Simulation summary

Crystal	Symmetry	Method	Magnetic ions' share of the states at the poorer edge of the gap by DMFT, taken as 0 if there is no gap or a wide band sets it [%]	Mean lasting moment of the Fe atoms by DMFT [μB]
Fe5B6	Cmmm	PBEsol+DMFT at 600 K with a fixed double counting	0.00	0.88